Simulation summary

Calculations on the point defect Mo_Si in zinc-blende silicon carbide (neutral charge state, spin magnetic moment 2 μB) with r2SCAN + T-matrix and Boltzmann transport (remark: this method missed its lab check; leaves out scattering by the defect's spin or reorientation; may not be converged in the phonon mesh; rough, as it's largely extrapolated to long waves) yield a phononic thermal conductivity at 300 K with 1 × 10²¹ defects per cubic centimetre of 80.7 W/m·K.